DFT results

[optPBE-vdW] Ga5 Mg2 (I4/mmm), neutral antisite gallium on the magnesium sublattice, 28-atom cell, Mg-rich growth conditions (remark: doubtful: it includes the strain energy of another functional's geometry): formation enthalpy = 0.94 eV
[r2SCAN] LuNi4Cd (F-43m), neutral Lu vacancy, 24-atom cell: mean radial displacement of the defect's first coordination shell (positive outward) = -0.051 Å, largest host-atom relaxation distance = 0.333 Å